Simulation summary

At the GLLB-SC level, wurtzite Si0.5Ge0.5 (under biaxial strain of -2.4% in the (0001) plane) shows an effective mass of electrons of 0.27 m_0. At the GGA-PBEsol level, tetragonal AlBN2 (space group P-4m2) (sheared by +4.5% between the [001] and [100] axes) shows an effective mass of electrons of 0.41 m_0. At the r²SCAN level, perovskite CdCsF3 (under biaxial strain of -1% in the (001) plane) shows an effective mass of electrons of 0.42 m_0. According to GGA-PBEsol, orthorhombic ordered In0.5Al0.5P0.5As0.5 (space group Pmm2) (under biaxial strain of -0.5% in the (001) plane) (remark: doubtful) has an effective mass of electrons of 0.10 m_0. At the r²SCAN level, fluorite CdF2 shows an effective mass of electrons of 0.40 m_0. Experimentally, CdF2 (Fm-3m) has an electron mass of 0.4 m_e. At the revTPSS level, tetragonal Al2InP2As (space group I-4m2) (remark: doubtful) shows an effective mass of electrons of 0.32 m_0. According to BLYP+D3(BJ), hexagonal Li3Sb (space group P63/mmc) has an effective mass of electrons of 0.28 m_0. According to GGA-PBE, rhombohedral NbLiO3 (space group R3c) (at a pressure of 4 GPa) (remark: doubtful) has an effective mass of electrons of 1.15 m_0. According to GGA-PBE, GaInBP3 (space group P3m1) (remark: doubtful: the gap is so narrow that the bands may be inverted) has an effective mass of electrons of 0.15 m_0. At the LDA level, NaInO2 (space group R-3m) shows an effective mass of electrons of 0.28 m_0. At the GGA-PBEsol level, cubic NaSbF6 (space group Fm-3m) (at a pressure of 1.5 GPa) shows an effective mass of electrons of 0.89 m_0. At the GGA-PBEsol level, rock-salt CaO (+1.6% axial strain in the [111] direction) shows an effective mass of electrons of 0.55 m_0. As measured, unstrained CaO (phase not stated) has an electron mass of 0.5 m_e (700 K, Hall mobility).